Ru substitution at Mo paired with a neighbouring H adatom, free-standing 2D 2H-MoS₂ by hybrid DFT (HSE06) (remark: a hybrid suits the metal reservoir poorly; a lower bound, as the guest's own compounds aren't counted; not checked against measurements) → ΔE_f(D⁰) for Mo-rich growth, with hcp Ru and H₂ gas as the Ru and H reservoirs 3.06 eV, ΔE_f(D⁰) for S-rich growth, with hcp Ru and H₂ gas as the Ru and H reservoirs 0.14 eV
an adatom of Ta on free-standing monolayer 2H-WS2 by r2SCAN+rVV10 (remark: the same atoms are lower as another defect; not checked against measurements) → formation enthalpy of the neutral defect with respect to bcc Ta 5.72 eV